Calculated properties

Cs3Sn2GeBr9 in #164 by r2SCAN shifted to the HSE06 gap + SOC => calculated absorption onset relative to the band gap 0.00 eV, direct absorption onset at α = 10 μm⁻¹ 1.71 eV, α_dir(589 nm) 16 per μm, ideal PCE at 0.5 μm absorber thickness (direct transitions only) 11.3 %
KRaBiO4 (potassium radium bismuth oxide) in #107 by r2SCAN shifted to the HSE06 gap => calculated absorption onset relative to the band gap 0.43 eV, direct absorption onset at α = 10 μm⁻¹ 2.99 eV, α_dir(589 nm) 0.00 per μm, ideal PCE at 0.5 μm absorber thickness (direct transitions only) 6.5 %